Calculated properties

1. diamond cubic Si [Fd-3m], Ag on Si's site, charge -2, spin 1/2, about C1 symmetry, nucleus: Si with 4 Si at 2.34 to 2.37 Å, 5.92 Å from the atom with the most spin: hybrid DFT (HSE06) (remark: the isotropic part lacks core polarization) principal ²⁹Si hyperfine value (smallest in size) -13.8 MHz, principal ²⁹Si hyperfine value (middle in size) -14.3 MHz, principal ²⁹Si hyperfine value (largest in size) -21.8 MHz